Computed values

When the indium molybdenum nitride InMoN2 (R-3m, #166) is calculated with hybrid DFT (HSE06), the density of states within about 0.2 eV of the Fermi level is 0.401 states/eV per atom and the mean Fermi velocity is 5.530 10⁵ m/s.

We ran r²SCAN+D4 on Bi2Sb4SeTe8 (P3m1, #156) (+2.25% shear strain between [1-100] and [11-20]) and found that its theoretical smallest direct gap is 0.293 eV.